DFT results

Compound & Space group & Functional & Remark & ΔE$_{f}$ [eV/atom] \\
\hline
HfSnO$_{4}$ & P$\bar{4}$2$_{1}$m & DFT (PBE) & doubtful: it includes the strain energy of another functional's geometry & -2.56 \\